Calculated properties

[RPBE-D3//r2SCAN+rVV10] W(NtBu)2(NMe2)2 adsorbed on amorphous SiO2 with 4.1 OH per nm², coverage 0.34 per nm², intact (remark: the same calculation in r2SCAN+rVV10 missed its lab check; one small patch, and a learned potential made the glass; the surface is metastable, as it has a lower form): adsorption energy (negative if bound) = -1.32 eV
[r2SCAN+rVV10//rev-vdW-DF2] NH3 adsorbed on Mo(321) (remark: the same calculation in rev-vdW-DF2 missed its lab check): adsorption energy E_ads (negative = bound) = -1.30 eV
[optB88-vdW//rev-vdW-DF2] atomic Cl adsorbed on Ni/Si-terminated NiSi(111) precovered with 1.9 acac per nm², 1.54 nm² cell, acac: acetylacetonate (remark: the same calculation in rev-vdW-DF2 missed its lab check on clean surfaces): adsorption energy E_ads (negative = bound) = -3.82 eV
[r2SCAN+rVV10//rev-vdW-DF2] CH3OH adsorbed on Co/Si-terminated CoSi2(110) (remark: the same calculation in rev-vdW-DF2 missed its lab check): adsorption energy E_ads (negative = bound) = -0.79 eV, formation energy (gas-phase references: CH4, H2O, H2) = 0.49 eV